Simulation summary

amorphous oxide of In and Zn in the atomic ratio 2:1, 48 In atoms, melt-quench model no. 4, without defects by r2SCAN meta-GGA (remark: not checked against measurements; a learned potential made the glass) -> initial-state σ(ΔEB) of In 1s across atoms 0.22 eV, most negative initial-state In 1s XPS chemical shift from the mean binding energy -0.70 eV, max. initial-state In 1s BE shift (vs. the mean of these In atoms) 0.42 eV